First-principles data

harmonic transition-state theory on RPBE//rev-vdW-DF2 run on reaction Si(CH3)3(N(C(CH3)(NCH3))(CH3))* → Me-amd* + Si(CH3)3* on Ru(0001), Me-amd: N,N'-dimethylacetamidinate finished: log10 of the backward rate constant in s⁻¹ (300 °C, per site at unit coverages) = -7.9, log10 of the reaction probability per collision from the gas (300 °C) = -23.5
harmonic transition-state theory on RPBE//rev-vdW-DF2 run on SiCl2(CH3)2* dissociation to SiCl(CH3)2* + Cl* at the (110) surface of tungsten finished: log10 of the backward rate constant in s⁻¹ (300 °C, per site at unit coverages) = -5.9, log10 of the reaction probability per collision from the gas (300 °C) = -13.2
harmonic transition-state theory on r2SCAN+rVV10//rev-vdW-DF2 run on the reaction H2O* + F* → HF* + OH* on Rh(111) (remark: the same calculation in rev-vdW-DF2 missed its lab check on barriers; the slab's lower magnetic state isn't used) finished: log10 of the backward rate constant in s⁻¹ (300 °C, per site at unit coverages) = 12.7
harmonic transition-state theory on rev-vdW-DF2 run on step Si2H6* + I* → SiH3SiH2* + HI* on TaSi2(10-12) with Si termination (remark: this method missed its lab check on barriers) finished: log10 of the backward rate constant in s⁻¹ (300 °C, per site at unit coverages) = 11.5
harmonic transition-state theory on RPBE//rev-vdW-DF2 run on the reaction Rh(acac)3* → Rh(CH3C(O)CC(CH3)O)(acac)2* + H* on Al/Rh-terminated RhAl(110), acac: acetylacetonate (remark: the surface itself rearranges; close to its periodic image, so may depend on the cell's size) finished: log10 of the backward rate constant in s⁻¹ (300 °C, per site at unit coverages) = -1.2
harmonic transition-state theory on RPBE//rev-vdW-DF2 run on N2* dissociation into 2 N* on the Ni/Si-terminated NiSi(111) surface finished: log10 of the backward rate constant in s⁻¹ (300 °C, per site at unit coverages) = -5.9, log10 of the reaction probability per collision from the gas (300 °C) = -18.0
harmonic transition-state theory on r2SCAN+rVV10//rev-vdW-DF2 run on reaction of adsorbed Ti(CH3CH(CH2)CH3)Cl3 with adsorbed H to give adsorbed TiCl3 and CH3CH(CH3)CH3 on Al-terminated Al3Ti(110) (remark: the same calculation in rev-vdW-DF2 missed its lab check on barriers; may include the slab's own magnetism) finished: log10 of the backward rate constant in s⁻¹ (300 °C, per site at unit coverages) = 1.7
harmonic transition-state theory on rev-vdW-DF2 run on the reaction HCl* → Cl* + H* on Mo(110) precovered with 8.0 N per nm², 1.12 nm² cell (remark: this method missed its lab check on clean surfaces' barriers) finished: log10 of the backward rate constant in s⁻¹ (300 °C, per site at unit coverages) = -0.9
harmonic transition-state theory on RPBE//rev-vdW-DF2 run on the reaction HCl* → Cl* + H* on Co(0001) (remark: the path may rise further; only an estimate, as no saddle converged) finished: log10 of the backward rate constant in s⁻¹ (300 °C, per site at unit coverages) = -2.1, log10 of the reaction probability per collision from the gas (300 °C) = -5.9
harmonic transition-state theory on rev-vdW-DF2 run on elementary step NH3* + F* → NH2* + HF* on Ir(111) (remark: this method missed its lab check on barriers) finished: log10 of the backward rate constant in s⁻¹ (300 °C, per site at unit coverages) = 8.6
harmonic transition-state theory on r2SCAN+rVV10//rev-vdW-DF2 run on dissociation of AlH(N(CH3)2)* into Al(N(CH3)2)* and H* on Al/Ir-terminated IrAl(110) (remark: the same calculation in rev-vdW-DF2 missed its lab check on barriers) finished: log10 of the backward rate constant in s⁻¹ (300 °C, per site at unit coverages) = 11.0
harmonic transition-state theory on RPBE//rev-vdW-DF2 run on reaction Co(CH3C(O)CHC(CH2)O)(acac)2* → Co(acac)2* + CH3C(O)CHC(CH2)O* on Si-terminated CoSi2(111), acac: acetylacetonate (remark: no saddle, as the path falls straight to the products) finished: log10 of the backward rate constant in s⁻¹ (300 °C, per site at unit coverages) = 7.9
harmonic transition-state theory on rev-vdW-DF2 run on IrCl3(a) + H(a) → IrCl2(a) + HCl(a) step at the silicon-terminated (011) plane of IrSi (indexed with b < a < c) (remark: this method missed its lab check on barriers; a lower path, on which other bonds change too, may exist) finished: log10 of the backward rate constant in s⁻¹ (300 °C, per site at unit coverages) = 7.3
harmonic transition-state theory on rev-vdW-DF2 run on Mo(HF)NF5_ads → MoNF5_ads + HF_ads on Mo2N(001) (β phase, Mo/N surface termination) (remark: this method missed its lab check on barriers; no saddle, as the path falls straight to the products; a reactant or product has no intact minimum) finished: log10 of the backward rate constant in s⁻¹ (300 °C, per site at unit coverages) = 7.2
harmonic transition-state theory on optB88-vdW//rev-vdW-DF2 run on elementary step H2O* → OH* + H* on the Al termination of RuAl(100) at 20.5 nm⁻² O precoverage, 1.07 nm² cell (remark: the same calculation in rev-vdW-DF2 missed its lab check on clean surfaces' barriers; the surface itself rearranges; an adsorbed state may be short-lived; the layer rearranges into a higher form than its reference, and a lower one may exist; the layer has a lower arrangement that the search missed; the barrier may be too high, as the path starts above the reactants' lowest state; may include a further rebuilding of the surface) finished: log10 of the backward rate constant in s⁻¹ (300 °C, per site at unit coverages) = -22.6
harmonic transition-state theory on RPBE//rev-vdW-DF2 run on reaction Co(CH3NC(CH3)NCH2)* → Co* + CH3NC(CH3)NCH2* on Co/Si-terminated CoSi(100) precovered with 6.8 SiCl per nm², 1.17 nm² cell (remark: the layer rearranges into a higher form than its reference, and a lower one may exist; an adsorbed state may be short-lived; the layer has a lower arrangement that the search missed; the saddle has no imaginary mode on a rigid slab; the layer rearranges into a lower form than its reference) finished: log10 of the backward rate constant in s⁻¹ (300 °C, per site at unit coverages) = 6.4
harmonic transition-state theory on optB88-vdW//rev-vdW-DF2 run on reaction Al(hfac)(CH3)2* → Al(CH3)2* + hfac* on Al-terminated θ-CuAl2(001), hfac: hexafluoroacetylacetonate (remark: the same calculation in rev-vdW-DF2 missed its lab check on barriers; the surface itself rearranges) finished: log10 of the backward rate constant in s⁻¹ (300 °C, per site at unit coverages) = 8.6
harmonic transition-state theory on r2SCAN+rVV10//rev-vdW-DF2 run on formation of SiF2I* and an adsorbed fluorine atom from SiF3I* on silicon-terminated C49-type TiSi2(021) (Miller indices for a < c < b) (remark: the same calculation in rev-vdW-DF2 missed its lab check on barriers; a pose with a barely broken bond is lower; the path may rise further; only an estimate, as no saddle converged) finished: log10 of the backward rate constant in s⁻¹ (300 °C, per site at unit coverages) = 4.0
harmonic transition-state theory on optB88-vdW//rev-vdW-DF2 run on dissociation of adsorbed Al(CH3CH(CH2)CH3)2Cl into adsorbed Al(CH3CH(CH2)CH3)Cl and CH3CH(CH2)CH3 on Al-terminated Al3Ta(110) (remark: the same calculation in rev-vdW-DF2 missed its lab check on barriers) finished: log10 of the backward rate constant in s⁻¹ (300 °C, per site at unit coverages) = 11.4, log10 of the reaction probability per collision from the gas (300 °C) = 0.0
harmonic transition-state theory on RPBE//rev-vdW-DF2 run on TiF4* + AlH3* ⟶ AlH3F* + TiF3* step at the Al-terminated γ-TiAl (110) slab (remark: a bond is so stretched that an adsorbate may be little more than its pieces; may include the slab's own magnetism) finished: log10 of the backward rate constant in s⁻¹ (300 °C, per site at unit coverages) = 8.1
harmonic transition-state theory on optB88-vdW//rev-vdW-DF2 run on the reaction CNH* → CN* + H* on Sc/Si-terminated ScSi(010) (axes c < a < b) (remark: the same calculation in rev-vdW-DF2 missed its lab check on barriers; the program warned about an electronic state) finished: log10 of the backward rate constant in s⁻¹ (300 °C, per site at unit coverages) = -2.5
harmonic transition-state theory on rev-vdW-DF2 run on the reaction Si2H6* + Br* → SiH3SiH2* + HBr* on Si-terminated ZrSi2(021) (axes c < a < b) (remark: this method missed its lab check on barriers; probably too high; only an estimate, as no saddle converged) finished: log10 of the backward rate constant in s⁻¹ (300 °C, per site at unit coverages) = 11.0
harmonic transition-state theory on optB88-vdW//rev-vdW-DF2 run on the reaction Al(CH3)I2* → Al(CH3)I* + I* on Cu(111) (remark: the same calculation in rev-vdW-DF2 missed its lab check on barriers; a bond is so stretched that an adsorbate may be little more than its pieces) finished: log10 of the backward rate constant in s⁻¹ (300 °C, per site at unit coverages) = 12.1
harmonic transition-state theory on r2SCAN+rVV10//rev-vdW-DF2 run on the reaction SiBrCl3* → SiBrCl2* + Cl* on Si-terminated Mo3Si(110) (remark: the same calculation in rev-vdW-DF2 missed its lab check on barriers; DFT didn't follow the whole path) finished: log10 of the backward rate constant in s⁻¹ (300 °C, per site at unit coverages) = -0.1, log10 of the reaction probability per collision from the gas (300 °C) = -2.1